trigonal Se4SnTa [P-3m1, No. 164], Nb_Ta, 16.7% Nb doping by PBE+D3(BJ) -> cell length a 3.587 Å, c lattice constant 24.40 Å, average distance from the impurity site to the 6 nearest atoms 2.635 Å, volumetric strain based on volume per atom -0.221 %
TiFeO3 [R3c] by PBE+U -> largest single-site spin moment (m_max) 3.711 μB; vs measured: TiFeO3 (R-3): ordered moment 4 μB (for Fe, approximate, neutron diffraction)
tetragonal AuLi2NiO4 [I-4m2, No. 119], (100) slab, d_slab = 4.3 Å by PW91 (remark: doubtful) -> density of states within about 0.2 eV of the Fermi energy 0.360 states/eV per atom
orthorhombic Si2TaTi [Immm, No. 71], (100) slab, d_slab = 5.4 Å by WC (remark: doubtful: it includes the strain energy of another functional's geometry) -> surface energy 2.25 J/m^2
monoclinic Co6Ru [C2/m, No. 12], (100) slab, d_slab = 11.7 Å by DFT-PBEsol -> net spin moment 1.32 μB/atom
zinc-blende CSn, (110) slab, hydrogen-terminated film, 8.9 Å thick by PBE+D3 -> E_vac − E_CBM 2.69 eV
tetragonal CsO12Os4Rb [I-4m2, No. 119], V_Os^{0}, relative to the pure elements, supercell of 36 atoms by MACE-MPA-0 (machine-learned potential) -> defect formation energy 2.95 eV
orthorhombic B2FeNi [Pmn21, No. 31], V_Fe^{0}, relative to the pure elements, supercell of 32 atoms by DFT-PBE -> defect formation energy 1.61 eV
tetragonal LaPdRuSn2 [I-4m2, No. 119], (100) slab, d_slab = 6.7 Å by PET-MAD-S 1.6 (machine-learned potential) -> surface energy 1.19 J/m^2
TaAsO5 [P4/nmm] by DFT-PBE -> highest zone-center phonon frequency of the computed cell 966.8 1/cm, G_VRH 60.41 GPa, Young's modulus (Voigt–Reuss–Hill average) 155.3 GPa, elastic modulus C11 275.5 GPa, elastic modulus C12 56.24 GPa, elastic modulus C13 75.37 GPa
Sr2HfGeO6 [Fm-3m] by DFT-PBEsol -> cell length a 7.878 Å, crystal density 7.095 g/cm³, mean nearest-neighbour (NN) spacing 2.089 Å, avg. distance from Sr to its 12 NNs 2.786 Å
tetragonal AlGaTi2 [P4/mmm, No. 123] by DFT-PBEsol -> density of states within about 0.2 eV of the Fermi energy 0.819 states/eV per atom